When RuPtO4 (P21/c) is calculated with MACE-MPA-0 (machine-learned potential), the E_f is -0.90 eV/atom. We ran PBEsol on monoclinic GdH2O2Cl (#11) and found that its largest local magnetic moment (spin contribution) is 6.887 μ_B. We ran r²SCAN+SOC on hexagonal intermetallic Ti2TaCu6(10-10) surface (#191) (12.6 Å thin film) (remark: doubtful: it includes the strain energy of another functional's geometry) and found that its surface formation energy is 2.39 J m-2. We ran HSE03+SOC on the (100) surface of Hf2CN (P4/nmm) (4.8 Å film) and found that its vacuum work function is 3.39 eV. When a Pb_{Ag} center in monoclinic AgH3NBr (#11) (substitution level 1/8) is calculated with DD-PBE0, the calculated energy gap between occupied and unoccupied states is 2.150 eV, the total magnetization of the cell is 1 μ_B and the largest local magnetic moment (spin contribution) is 0.191 μ_B. We ran HLE16 on orthorhombic Al2AsSb(010) surface (#26) (14.4 Å thin film) and found that its ionization potential is 6.00 eV. When a neutral V_{Te} center (site 1 of 6) in monoclinic Cd5Mg2STe6 (#8) (28-atom supercell) is calculated with HSE06, the calculated largest gap near EF is 1.879 eV and the calculated energy gap between occupied and unoccupied states is 1.879 eV. When monoclinic SbS2 (#12) is calculated with HSE06+D3, the average interlayer spacing is 5.184 Å. When tetragonal intermetallic CaMgIn(100) surface (#129) (8.9 Å thin film) is calculated with HISS, the density of states within about 0.2 eV of the Fermi energy is 0.395 states/eV per atom. We ran vdW-DF-cx on a (001) film of NiSi (about 8 Å thick, with Pt for the outermost Ni) and found that its vacuum work function is 4.85 eV. When the (100) facet of tetragonal indium aluminum phosphide (InAl4P5) (#82) (8.8 Å thin film) is calculated with HSE06, the mean nearest-neighbour distance is 2.303 Å, the slab thickness d between the centres of the outermost atoms is 8.667 Å and the shortest interatomic contact is 2.206 Å. We ran MS1 on tetragonal Ag2SrSbAs(100) surface (#129) (6.9 Å thin film) (remark: doubtful) and found that its density of states within about 0.2 eV of the Fermi energy is 0.490 states/eV per atom.